When AuIn$_2$ in R3m (under uniaxial strain of -1.5% in the [0001] direction) is calculated with PBE, the lattice parameter a is 3.746 Å, the cell length c is 18.72 Å, the density ρ is 9.343 g/cm^3, the average distance from each atom to its closest neighbor is 2.876 Å, the shortest In–X distance (X in the first shell) is 2.875 Å and the longest In bond length in the first coordination shell is 2.878 Å. Experimentally, unstrained AuIn2 (Fm-3m) has a density of 10.3 g/cm³.
When VMoTe$_4$ in P2/m is calculated with rVV10 (remark: doubtful), the density ρ is 6.872 g/cm^3, the average distance from each atom to its closest neighbor is 2.735 Å, the lattice parameter a is 6.290 Å, the unit-cell edge length b is 3.622 Å, the cell length c is 6.971 Å and the conventional-cell β is 90.10 deg.
We ran PBEsol on Ta$_4$Co$_7$Cu in C2/m and found that its average volume per atom is 12.3 Å³/atom.
We ran PBEsol on Sc4HgPb in P-6m2 and found that its electronic density of states near the Fermi level (within about 0.2 eV) is 1.401 states/eV per atom.
We ran PBEsol on In$_2$GaP$_2$As in Imm2 and found that its min. optical phonon freq. at Γ (imag. as negative) is 56.47 cm^-1.
When CaRu2SnO6 in R32 is calculated with PBEsol (remark: doubtful: it includes the strain energy of another functional's geometry), the enthalpy of formation is -1.43 eV per atom.
When Ca$_3$BiNbO$_7$ in I4mm is calculated with PBE, the average volume per atom is 17.3 Å³/atom.
We ran WC on ZrGa2-type TiAl$_2$ (under uniaxial strain of +2.25% in the [001] direction) and found that its electronic density of states near the Fermi level (within about 0.2 eV) is 0.438 states/eV per atom.
When AsSbSeTe$_2$ in R3m is calculated with HSE06@PBE (remark: doubtful: the step to a band edge, which was taken from another method's bands, may not hold here), the computed band gap is 0.25 eV.
When TiHf2C2N in I4mm (-4.5% uniaxial strain along [110], other dimensions held) is calculated with MACE-MPA-0 (machine-learned potential), the total energy per atom referenced to zero strain is 47.31 meV atom⁻¹ and the applied uniaxial stress (σ > 0 for tension) is -31.48 GPa.
We ran PBEsol on α-WO$_3$ in P4/nmm and found that its computed minimum direct energy gap is 0.542 eV. Experiment gives WO3 (P21/c) a smallest direct gap of 3.5 eV (direct optical gap, photoelectrochemical).
We ran PBE on ZrSe$_2$ in Fm-3m and found that its mean Fermi velocity ⟨v$_F$⟩ is 3.248 10⁵ m/s, its C$_{11}$ is 152.8 GPa, its C$_{12}$ is 49.76 GPa and its C$_{44}$ is -4.68 GPa.
We ran RPBE on ordered Hf$_{0.25}$Zr$_{0.75}$N in P4/mmm (biaxially strained by +2.4% in the (001) plane, cell otherwise fixed) (remark: doubtful: it includes the strain energy of another functional's geometry) and found that its total energy per atom referenced to zero strain is 7.967 meV atom⁻¹.
When Pb2SnSe2Te in I4mm is calculated with PET-MAD-S 1.6 (machine-learned potential), the min. optical phonon freq. at Γ (imag. as negative) is -71.27 cm^-1.
We ran PBEsol on ZrNbCu$_2$ in Amm2 (remark: doubtful: it includes the strain energy of another functional's geometry) and found that its enthalpy of formation is 0.06 eV per atom.
When TiSn$_2$GeO$_8$ in Cmm2 is calculated with LDA+U, the harmonic mean of the directional hole effective masses is 1.542 m₀.